Calculated properties

At the r2SCAN+rVV10 level, Hf substituting for Zr in Zr2VFe3 in R-3m (1 in 8) (remark: doubtful) shows an electronic density of states near the Fermi level (within about 0.4 eV) of 0.764 states/eV per atom, a spin polarization P close to the Fermi level of 19.59 %, a net spin magnetic moment per cell of 15.54 μB and a highest spin moment of any atom of 2.395 μB.
At the DFT (r2SCAN) level, Mo substituting for Ti in Ti2CrZn in P4/mmm (1 in 16) shows an electronic density of states near the Fermi level (within about 0.4 eV) of 0.914 states/eV per atom.
According to HISS, an As atom occupying a Si lattice site (As_Si) in lanthanum silver silicide (LaAg2Si2) in I4/mmm (sublattice concentration 1/10) has an electronic density of states near the Fermi level (within about 0.4 eV) of 0.176 states/eV per atom.
At the DFT-PBEsol level, a neutral Fe vacancy in YFePdSi2 in I-4m2 (25-atom cell) shows an electronic density of states near the Fermi level (within about 0.4 eV) of 0.587 states/eV per atom.